DFT results

| crystal | space group | theory | result |
|---|---|---|---|
| BaCuGa | P-1 | r2SCAN+rVV10 | mean Ba Bader volume 42.5 Å3; mean Cu Bader volume 16.7 Å3; mean Ga Bader volume 28.7 Å3 |
| Zr4IrBi2 | I4/mcm | r²SCAN | mean Zr Bader volume 17.1 Å3; mean Ir Bader volume 24.2 Å3; mean Bi Bader volume 37.9 Å3 |
| TiMnNiAl | F-43m | r²SCAN | mean Ti Bader volume 9.3 Å3; mean Mn Bader volume 16.2 Å3; mean Ni Bader volume 17.3 Å3; mean Al Bader volume 6.9 Å3 |
| Li4GaRhO6 | C2 | r²SCAN | mean Li Bader volume 2.9 Å3; mean Ga Bader volume 6.8 Å3; mean Rh Bader volume 10.0 Å3; mean O Bader volume 12.8 Å3 |